Computed values

According to r2SCAN, CrMoP2 (P-6m2, No. 187) has a volume of 14.1 Å³/atom. At the r2SCAN level, H6LiNiRb2 (P-3m1, No. 164) shows a formation energy of -0.28 eV/atom. At the r2SCAN level, GeTiY (P4/nmm, No. 129) shows a spin polarisation of the current, negative for the minority spin of -15 %, a lowest plasma frequency of any direction of 1.73 eV, a highest plasma frequency of any direction of 3.22 eV, a resistivity times mean free path of 26.9 10⁻¹⁶ Ω m², a product of resistivity and mean free path along the best axis of 20.8 10⁻¹⁶ Ω m² and a resistivity times mean free path, along the worst axis of 64.2 10⁻¹⁶ Ω m². At the r2SCAN level, O5PbSr4 (I4/m, No. 87) shows a magnetic moment of 0.00 μB/atom. At the r2SCAN level, O6PbSr2W (P2_1/c, No. 14) shows a density of 7.34 g/cm³, an energy above competing phases of 67 meV/atom and a cohesive energy of 5.69 eV/atom. According to the Wannier-Mott model (on r2SCAN's masses and permittivity), orthorhombic mercuric oxide has a binding energy of the exciton by the Wannier-Mott model of 0.188 eV and a radius of the exciton by the Wannier-Mott model of 6.8 Å. According to PBEsol, NaMgPdH6 (F-43m) has a logarithmic mean energy of the phonons that couple of 45.3 meV, a London penetration depth without defects of 77 nm, a coherence length without defects of 2 nm, a spread of the superconducting gap over the Fermi surface of 11 % and a product of λ and the phonons' mean square energy of 12829 meV². According to the Bethe-Salpeter equation (on r2SCAN's bands), NaHS·H2O (C2/m, No. 12) has a total oscillator strength of the first bright exciton of 1.15 per nm³, a height of the lowest singlet exciton above the lowest triplet of 569.5 meV, a best-polarised oscillator strength of the first bright exciton of 3.4 per nm³, a binding energy of the lowest singlet exciton by the Bethe-Salpeter equation of 1.208 eV and a height of the first bright exciton above the lowest singlet of 0.000 meV. According to r2SCAN, CaPO3F (calcium monofluorophosphate) (P2_1/m, No. 11) has an electronic permittivity of 2.46, a lowest optical vibration at Γ of 73 cm⁻¹ and a highest vibration at Γ, with the longitudinal shift of 1276 cm⁻¹. According to r2SCAN, LaY (P4/mmm, No. 123) has a volume of 35.3 Å³/atom. At the r2SCAN level, B2BeIr2 (I4/mmm, No. 139) shows a volume of 10.9 Å³/atom. At the r2SCAN level, Sb7Ti2Zr8 (Pnnm, No. 58) shows a Fermi velocity of 2.08 10⁵ m/s. According to HSE06, Ga2Se6TlV (P1, No. 1) has a calculated least direct gap of 1.65 eV. According to r2SCAN with independent particles and HSE06's gap, at long wavelengths, ClINbS2 (P-1, No. 2) (gap: HSE06, wavelength: 1550, thickness: 500) has a long-wave refractive index by independent particles of 2.52 and a long-wave birefringence by independent particles of 0.242. At the r2SCAN+rVV10 level, SnClF (P21/m) shows a density of 4.24 g/cm³ and a cohesive energy of 3.72 eV/atom. According to HSE06, Cs2CuTiCl6 (I4/mmm) has a formation energy of -1.77 eV/atom. At the PBEsol, from the optical spectrum level, Al2CaPd2 (I4/mmm, No. 139) (wavelength: 633, thickness: 10) shows a plasma energy of the free electrons of 5.82 eV. According to r2SCAN+D4, AgC4N3 (silver tricyanomethanide) (P2_1/m, No. 11) has a density of 2.68 g/cm³ and an energy above competing phases of 521 meV/atom. At the r2SCAN+rVV10 level, Bi2O2S (Pnnm) shows a density of 9.09 g/cm³, an energy above competing phases of -45 meV/atom and a cohesive energy of 3.89 eV/atom. According to r2SCAN, Ac3LaNi2Pd2 (Pmm2, No. 25) has a volume of 26.3 Å³/atom. At the HSE06 level, ferroelectric lithium tantalate (R3c, No. 161) shows a calculated least direct gap of 5.49 eV. When it is measured, the smallest direct gap is 4.9 eV (298 K). According to r2SCAN+D4, LiNbOCl4 (C2) has a volume of 21.5 Å³/atom. At the a learned potential, which relaxed it where DFT didn't level, BePtSi (P4/nmm, No. 129) shows a volume, as a learned potential alone relaxes it of 12.60 Å³ per atom, a formation energy, as a learned potential alone relaxes it of -0.414 eV per atom and an energy above rivals, as a learned potential alone relaxes it of 130 meV per atom. According to r2SCAN, of the electrons alone, Li2O4TlY (I-4m2, No. 119) has a refractive index of 2.221 and a birefringence of 0.127.